Task: estimate the HISS result for F on O's site in amorphous Ga-Zn oxide (Ga:Zn = 1:5) (at an O site originally bonded to Ga at 1.82 Å, Zn at 1.94 Å, Zn at 2.07 Å, Zn at 2.11 Å) (remark: a learned potential made the glass; not checked against measurements; one site in one model).
Answer: Fermi level, counted upwards from the conduction band minimum, at which the ion takes two electrons and parts into a neutral O vacancy and a distant ion (charge +1) 0.06 eV